Calculated properties

Si(111), with one F on each top Si atom, etch step (*Si)3SiF + H2O(g) → (*Si)2SiF(OH) + *SiH (H2O breaking the Si-Si back bond), 1.15 nm² cell by r²SCAN+rVV10 (remark: this method missed its lab check on barriers) → activation energy from the adsorbed state 1.42 eV, transition-state energy minus the sum of the isolated reactant energies 1.13 eV, backward barrier 1.49 eV, overall energy barrier (largest rise from any state to a later one) 1.42 eV
dried amorphous SiO2, with strained, exposed Si and 1.4 free OH per nm², reaction O-H* + HfCl4 → O-HfCl3* + HCl (first ligand exchange), 1.45 nm² supercell by ωB97M-V//r²SCAN+rVV10 (remark: r2SCAN+rVV10 missed its lab check on barriers; a higher saddle may lie on the way; a lower path may exist; one patch of a glass that a learned potential made) → activation energy from the adsorbed state 1.03 eV, ΔE‡ measured from the infinitely separated reactants -0.27 eV, barrier for the back reaction of the adsorbed products 0.57 eV, E_a,overall incl. desorption (largest energy increase from any state to a later one) 1.03 eV
F/NH-terminated amorphous Si₃N₄ (4.3 F nm⁻², 4.3 NH nm⁻²), reaction BuSH → SBu* + H* (by S-H scission, opening one of the surface's Si-N bonds; BuSH = butanethiol), surface cell area 1.16 nm² by ωB97M-V//r²SCAN+rVV10 (remark: r2SCAN+rVV10 missed its lab check on barriers; its edge-sharing tetrahedra may be unusually reactive; one patch of a glass that a learned potential made; the slab has a lower form) → activation barrier from the adsorbed state 1.24 eV, transition-state level, with the zero of energy at the separated reactants 0.47 eV
otherwise H-terminated Si(110), reaction PH3(g) → PH2* + H* (dissociative adsorption) at two bonded surface atoms (bare Ge and bare Ge), 1.25 nm² supercell by HSE06-D3(BJ)//r²SCAN+rVV10 with a CCSD(T) cluster correction (remark: r2SCAN+rVV10 missed its lab check on barriers) → activation energy from the adsorbed state 0.96 eV, ΔE‡ measured from the infinitely separated reactants 0.05 eV, reverse activation barrier E_a(rev) 1.87 eV